Calculated properties

Crystal; Symmetry; System; Theory; Remark; Atomic RMSD from ideal lattice sites [Å]; Maximum principal strain relative to the perfect crystal at equal volume, in any cell, ±2 percentage points [%]
W; Im-3m; randomly distributed substitutional S on W sites, 6.0 defects per 100 lattice sites; PBEsol; not fully relaxed; 0.11; 0.4